First-principles data

Task: estimate the GAM result for CdSnWO6 (P42nm) (remark: doubtful: it includes the strain energy of another functional's geometry).
Answer: enthalpy of formation -1.43 eV atom⁻¹

Task: estimate the OFR2 result for MoP2 (Cmc21).
Answer: density of electronic states g(E) within roughly 0.4 eV on either side of the Fermi level 0.179 states/eV per atom

Task: estimate the PBEsol result for Ga2AlN2As(1 0 0) surface (Imm2) (3.4-Å-thick slab).
Answer: surface formation energy 0.69 J/m2

Task: estimate the HSE06 result for YCuIn(10-10) surface (P-62m) (6.4-Å-thick slab) (remark: doubtful: it includes the strain energy of another functional's geometry).
Answer: surface formation energy 1.44 J/m2

Task: estimate the HSE12s result for neutral interstitial O (O_i) in LaTiO3 (R-3c) (30-site supercell).
Answer: density of electronic states g(E) within roughly 0.4 eV on either side of the Fermi level 0.267 states/eV per atom

Task: estimate the MS-B86bl result for Mo on the Ta site (Mo_Ta) in cubic Laves phase TaCr2 (1 of 8 replaced).
Answer: density of electronic states g(E) within roughly 0.4 eV on either side of the Fermi level 1.034 states/eV per atom

Task: estimate the HISS result for Sc3GaO(1 1 0) surface (Cmcm) (6.4-Å-thick slab) (remark: doubtful: it includes the strain energy of another functional's geometry).
Answer: surface formation energy 1.42 J/m2

Task: estimate the vdW-DF3-opt1 result for TiRh5(1 0 0) surface (Cmmm) (5.7-Å-thick slab).
Answer: work function Φ 4.95 eV